DFT results

Crystal  Space group  Case  Method  Remark  Result
FePdP  P4/nmm  -  PBEsol  -  D(E) averaged from about 0.4 eV below to about 0.4 eV above EF 0.955 states/eV per atom
Ti3Te  Pm-3n  -  r2SCAN  -  D(E) averaged from about 0.4 eV below to about 0.4 eV above EF 1.280 states/eV per atom
NbTi2SnS8  C2  -  rVV10  -  D(E) averaged from about 0.4 eV below to about 0.4 eV above EF 0.302 states/eV per atom
Ag2CuAl2  Imm2  neutral Ag-on-Al antisite (next to 2 Ag, 6 Al and 4 Cu), 35-atom cell, from the pure elements  HSE06  doubtful: it includes the strain energy of another functional's geometry  formation energy 0.4 eV
Pt2Cu  Pnma  -  HSE06  -  computed band gap 0.0 eV
HfTiTa2Ge2  I4mm  Pb-for-Ta substitution (Pb_Ta), on 1 of 10 sublattice sites  r2SCAN+SOC  doubtful: it includes the strain energy of another functional's geometry  energy of substitution 2.9 eV
Sc3Ir2Ga4  C2/m  -  PBEsol  -  volume per atom 17 Å^3/atom
TiNb2WAl12  Cmm2  neutral vacant Nb site (Vac_Nb) (site 2 of 2), pure-element reservoirs, 48-atom supercell  PBEsol  -  formation energy 2.5 eV
RbNiInCl6  P312  (11-20) surface, 9.5 Å film  PBEsol  -  conduction band minimum below the vacuum level 5.4 eV
TaSe2  -  neutral Se-on-Ta antisite in a sheet, 36-atom cell, Se-rich  SCAN+rVV10  doubtful: it includes the strain energy of another functional's geometry  formation energy 0.5 eV
YTi2Ir2  I4/mmm  (100) surface, 8.4 Å film  r2SCAN+SOC  -  vacuum work function 3.8 eV
ZrOsAs  P-62m  -  r2SCAN  -  volume per atom 17 Å^3/atom
PtPd6Ag  P4/mmm  neutral Pt-on-Pd antisite defect (Pt_Pd) (next to 2 Ag, 8 Pd and 2 Pt), 32-site supercell  r2SCAN+SOC  -  D(E) averaged from about 0.4 eV below to about 0.4 eV above EF 1.345 states/eV per atom
CdHg6SeTe6  Imm2  neutral Se-on-Hg antisite defect (Se_Hg) (site 3 of 3), pure-element reservoirs, 28-atom supercell  r2SCAN  -  formation energy 1.4 eV
Pb2RuBiO6  -  (001) film, about 8 Å thick (on the ordered crystal's own axes), with Sr for the outermost Pb  PBEsol  -  largest atomic spin magnetic moment 1.433 μB
TaW3Mo8  Immm  (001) surface plane, 14.2 Å slab  r2SCAN+SOC  -  vacuum work function 3.9 eV
TiTaMo4  Cmmm  (010) surface plane, 14.3 Å slab  r2SCAN  -  average distance from each atom to its closest neighbor 2.679 Å; geometric slab thickness excluding atomic radii 12.51 Å; shortest nearest-neighbor distance 2.646 Å
BaAg3In  I4mm  -  PET-OMat-S (machine-learned potential)  -  heat of formation -0.2 eV per atom
Co2Pt3Ni  P4/mmm  Fe-for-Co substitution (Fe_Co) (site 1 of 3), 6.25% Fe doping  r2SCAN  -  lattice constant a 2.690 Å; c 22.02 Å; mean distance between the dopant and its 12 nearest neighbours 2.661 Å; change in cell volume per atom 0.150 %
TaNbWRu  F-43m  (110) surface plane, 6.7 Å slab  PET-MAD-S 1.6 (machine-learned potential)  -  surface energy 3.0 J m⁻²
Y2Ir3PtSi4  C222  Sn-for-Si substitution (Sn_Si) (site 3 of 3), on 1 of 12 sublattice sites  HSE06  -  energy of substitution 1.5 eV
SrCuMnGe2  I-4m2  (100) surface plane, 8.4 Å slab  HISS  -  computed band gap 0.0 eV
Rb2NaHgF6  I4/m  (100) surface plane, 9.2 Å slab  HSE06  -  computed band gap 0.0 eV
Pb2CGe  R3m  -  LDA  doubtful: it includes the strain energy of another functional's geometry  heat of formation 1.0 eV per atom